Calculated properties

Within r2SCAN, the neutral V_C defect in C2 N1 O3 Ti6 in C2/m (simulation box of 36 atoms) is found to have a DOS within ~0.4 eV of EF of 0.462 states/eV per atom.
Within PBEsol, the Cd_Ca defect in Ag16 Ca6 N1 in Im-3m (substitution level 1/12) is found to have a DOS within ~0.4 eV of EF of 0.353 states/eV per atom.
The Pb_Ni defect in perovskite LaNiO3 in R-3c (substitution level 1/8) was studied in r2SCAN, where its DOS within ~0.4 eV of EF equals 0.251 states/eV per atom.
Within PBEsol, the Sn_Ge defect (next to 2 Ge, 2 Ni and 4 Pd) in Ge4 Ni1 Pd3 in Pm (substitution level 1/16) is found to have a DOS within ~0.4 eV of EF of 0.297 states/eV per atom.
Ca2 Ir1 La1 Sr1 in P4/mmm was studied in OFR2, where its DOS within ~0.4 eV of EF equals 0.733 states/eV per atom.
Rh4Ni2In2BC in I4/mmm was studied in PBEsol, where its DOS within ~0.4 eV of EF equals 0.432 states/eV per atom, its polycrystalline shear modulus in the Voigt-Reuss-Hill approximation equals 71.47 GPa, its Hill-averaged Young's modulus equals 193.4 GPa, its highest Γ-point phonon frequency of the simulation cell equals 715.5 cm⁻¹, its mixing enthalpy with respect to P4/mmm Rh2NiInB and P4/mmm Rh2NiInC equals -6.328 meV per atom and its polycrystalline Poisson's ratio ν (Hill average) equals 0.353.
Within PBEsol, As3 Cd3 Pb2 Sb3 Sn1 in Cm is found to have a DOS within ~0.4 eV of EF of 0.175 states/eV per atom, a polycrystalline shear modulus in the Voigt-Reuss-Hill approximation of 14.20 GPa, a Hill-averaged Young's modulus of 38.34 GPa, a highest Γ-point phonon frequency of the simulation cell of 212.9 cm⁻¹, a mixing enthalpy with respect to R3m CdSnAsSb and R3m CdPbAsSb of -0.710 meV per atom and a polycrystalline Poisson's ratio ν (Hill average) of 0.350.
The Si_Bi defect in Bi1 Ti3 in Pm-3n (substitution level 1/8) was studied in r2SCAN-L, where its DOS within ~0.4 eV of EF equals 1.395 states/eV per atom.
The Al_Cu defect in Cu6 Mn1 O8 in I4/mmm (substitution level 1/12) was studied in PBEsol, where its DOS within ~0.4 eV of EF equals 0.422 states/eV per atom, its spin polarisation near the Fermi level equals 10.68 % and its total spin magnetic moment of the cell equals 5.785 Bohr magnetons.
Within HSE06, Ag5 Al7 in Pm is found to have a DOS within ~0.4 eV of EF of 0.276 states/eV per atom.
The neutral C_i defect in Cr1 Ti1 V4 in C2/m (simulation box of 24 atoms) was studied in r2SCAN, where its DOS within ~0.4 eV of EF equals 1.275 states/eV per atom.
Within LDA, P substituting for As in Pd3As in P1 (1 in 8) is found to have a DOS within ~0.4 eV of EF of 0.446 states/eV per atom.
Pt substituting for Ag in Ag in Fm-3m (12.5% Pt) was studied in optB88-vdW, where its DOS within ~0.4 eV of EF equals 0.260 states/eV per atom.
Within r2SCAN+rVV10, the Pd_Ni defect in Mg1 Ni2 Sb1 in Fm-3m (substitution level 1/16) is found to have a DOS within ~0.4 eV of EF of 0.435 states/eV per atom.
Co8 Fe4 Ga3 In1 in Pm-3m was studied in PBEsol, where its DOS within ~0.4 eV of EF equals 0.529 states/eV per atom, its spin polarisation near the Fermi level equals -14.71 %, its largest single-site spin moment (m_max) equals 2.788 Bohr magnetons and its mixing enthalpy with respect to Fm-3m FeCo2Ga and Fm-3m FeCo2In equals 8.422 meV per atom.
Ag3 Ca1 Sr2 in P-3m1 was studied in r2SCAN+D3(BJ), where its DOS within ~0.4 eV of EF equals 0.675 states/eV per atom.
Within r2SCAN+SOC, a neutral Pt vacancy in VPt2Pd6 in Fmmm (27-atom cell) is found to have a DOS within ~0.4 eV of EF of 0.935 states/eV per atom.
Within HSE06, ScZrN2 in P4/mmm is found to have a DOS within ~0.4 eV of EF of 0.179 states/eV per atom.
Within rVV10, the neutral Pt_Ti defect in Pt2 S2 Se4 Ti1 in P-3m1 (simulation box of 36 atoms) (remark: doubtful: the average over energy may be far from the value at the Fermi level itself, and can even change the other way) is found to have a DOS within ~0.4 eV of EF of 0.328 states/eV per atom.
A neutral Sr vacancy in SrMgRh4 in F-43m (24-atom cell) was studied in LDA, where its DOS within ~0.4 eV of EF equals 1.250 states/eV per atom.
The S_P defect in Ba1 P1 Pd2 Sb1 in Fmmm (substitution level 1/6) was studied in r2SCAN, where its DOS within ~0.4 eV of EF equals 0.401 states/eV per atom.
The Cu_Pt defect in Pt2 Sn3 in P6_3/mmc (doped with 8.33% copper) was studied in vdW-DF3-opt2, where its DOS within ~0.4 eV of EF equals 0.321 states/eV per atom.
Ga1 La4 Zn3 in R-3m was studied in optPBE-vdW, where its DOS within ~0.4 eV of EF equals 0.971 states/eV per atom.
Within PBEsol, Sc4AsS2 in Cmcm is found to have a DOS within ~0.4 eV of EF of 0.585 states/eV per atom.